With BEEF-vdW, we obtain for Sc6As2SeS3 in C2 an atomic volume of 19.4 Å³ per atom.
With r2SCAN, we obtain for a neutral Pd-on-Sn antisite in PdSn2 intermetallic in Fm-3m, #225 (24-atom simulation cell) an average outward breathing displacement of the defect's nearest neighbours of 0.097 Å and a maximum host-atom displacement Δr_max of 0.183 Å.